Computed values

1. CaLaPd2 (Amm2): DFT-r2SCAN elastic stiffness constant C11 87.7 GPa, elastic stiffness constant C12 55.5 GPa, elastic stiffness constant C13 51.2 GPa, elastic stiffness constant C22 83.4 GPa, elastic stiffness constant C23 39.0 GPa, elastic stiffness constant C33 91.8 GPa